1. clean (110) facet of W, reaction RuCpEt(CO)2 → C9H9O2Ru* + H* (by C-H scission; RuCpEt(CO)2 = dicarbonyl(cyclopentadienyl)(ethyl)ruthenium), 1.13 nm² cell: r2SCAN+rVV10 partial charge of the reacting W atom at the transition state from Bader analysis 0.64 e, partial charge of the reacting C atom at the transition state from Bader analysis -0.38 e, partial charge of the reacting H atom at the transition state from Bader analysis -0.22 e